We ran PET-MAD-S 1.6 (machine-learned potential) on the (11-20) surface of In3Se [R-3m] (9.8 Å film) and found that its E$_{surf}$ is 0.35 J/m^2.